DFT results

crystal	space group	method	remark	energy of mixing from Rb2ZrClBr5 and Rb2ZrClI5 in the I4mm structure [meV/atom]
Rb2ZrClI4Br	I4mm	PET-MAD-S 1.6 (machine-learned potential)	doubtful: the cell and its end members may not have kept one structure	-5.497
Rb$_2$ZrClI$_2$Br$_3$	Fmm2	PBEsol	doubtful: the cell and its end members may not have kept one structure	2.891
Rb$_2$ZrClI$_3$Br$_2$	Cm	mBEEF	doubtful: the cell and its end members may not have kept one structure	-8.853